Calculated properties

PBEsol on r2SCAN geometries predicts that Al_Co in cobalt silicide (CoSi2) (Fm-3m) (element-rich limits at μ_i = μ_i(pure element) or where a vacancy formation energy reaches zero, other compounds neglected) (remark: not checked against measurements) has a solution energy (Co-rich, Al from bulk Al) of 2.57 eV and a solution energy (Si-rich, Al from bulk Al) of 0.83 eV.
harmonic transition-state theory on rev-vdW-DF2 predicts that the reaction Mo(NH2)Cl4* → Mo(NH2)Cl3* + Cl* on Mo/N-terminated β-Mo2N(001) (remark: this method missed its lab check on barriers) has a log10 of the forward rate constant in s⁻¹ (200 °C) of 10.1, a log10 of the forward rate constant in s⁻¹ (300 °C) of 10.6, a log10 of the forward rate constant in s⁻¹ (400 °C) of 10.9 and a log10 of the backward rate constant in s⁻¹ (300 °C, per site at unit coverages) of 3.9.